According to PBEsol on HSE06 geometries, the point defect Co_In in bixbyite In2O3 (defect charge -1, S = 3/2, In position (6 × O, d_avg = 2.19 Å), ~C2 point symmetry) has a total spin population on the Co atoms of 2.67 electrons, a total spin population on the In atoms of -0.03 electrons and a total spin population on the O atoms of 0.36 electrons.